Simulation summary

PtCu2 [P21/m, monoclinic], (001)-oriented surface, 12.8 Å film; DFT-r2SCAN; mean nearest-neighbor separation: 2.559 Å; separation of the film's two opposite outermost atomic planes: 10.60 Å; minimum interatomic distance: 2.545 Å
ZrTiW2N2 [Amm2, orthorhombic], (010)-oriented surface, 10.6 Å film; DFT-PBE (remark: doubtful: the cells may differ in a second way, such as a distortion that only some of them made, so their differences needn't come from the stated change); mean nearest-neighbor separation: 2.088 Å; separation of the film's two opposite outermost atomic planes: 9.512 Å; minimum interatomic distance: 1.987 Å